RPA@r2SCAN gives niobium monoboride (Pnma) a formation energy of -0.83 eV atom⁻¹. PET-MAD-S 1.6 (machine-learned potential) predicts that SbInF6 (R-3) has a V/N of 15.9 Å3/atom. DFT-PBEsol predicts that Ti3NbCu2 (P4/mmm) (biaxial ε_∥ = +2.4%, (100) plane) has a c of 9.186 Å, a D_calc of 6.777 g/cm^3, an avg. NN distance r_NN of 2.669 Å, a d_min(Ti–first shell) of 2.647 Å, a longest Ti–neighbour distance in the first coordination sphere of 3.258 Å and a relative change in the (100) interplanar spacing of -5.057 %. DFT (LDA) gives BaRh3Zn2 (P6/mmm) (-1.2% biaxial strain in the (0001) plane) a V/N of 16.9 Å3/atom. r2SCAN+rVV10 predicts that HfPtS4 (P2/m) has a V/N of 20.6 Å3/atom. DFT-PBEsol gives La3AsS3 (P21/m) (-0.8% uniaxial strain along [001]) a ΔE vs. the undeformed cell of 0.420 meV/atom and an applied uniaxial stress (σ > 0 for tension) of -0.600 GPa. DFT-PBEsol predicts that CaZnO2 (Pmmn) has a formation energy of -2.20 eV atom⁻¹. hybrid DFT (HSE06) gives MoMnIr6 (P-6m2) (remark: not the ground state) a V/N of 14.1 Å3/atom.